Crystal, Space group, Theory, Result
monoclinic F6Fe, No. 15, HSE06 hybrid DFT, sizes of the largest moments within atomic spheres (Fe) 3.18 μB; sizes of the largest moments within atomic spheres (F) 0.12 μB
tetragonal Al4Ga3La2Mg, No. 115, r2SCAN meta-GGA, mean Bader basin volume (La) 24.1 Å³; mean Bader basin volume (Mg) 6.9 Å³; mean Bader basin volume (Ga) 28.3 Å³; mean Bader basin volume (Al) 17.8 Å³
Ti7P4, C2/m, r2SCAN meta-GGA, resistivity times mean free path along worst axis 43.5 ×10⁻¹⁶ Ω m²; spin polarisation of current -3 %
orthorhombic La3Zn8, No. 71, r2SCAN meta-GGA, nearest neighbours (Zn–Zn) 2.52 Å; nearest neighbours (La–Zn) 3.25 Å